## Al1 As3 B2 In1 P1 [Cm, monoclinic]
r²SCAN results
remark: doubtful: the cell and its end members may not have kept one structure
energy of mixing from In2B2PAs3 and Al2B2PAs3 in the Cm structure: -4.207 meV/atom

## Ca4IrRh3Ag2 [Cm]
r2SCAN+SOC results
density of states within about 0.4 eV of the Fermi level: 0.623 states/eV per atom
energy of mixing from Ca2Rh2Ag and Ca2Ir2Ag in the Immm structure: 7.701 meV/atom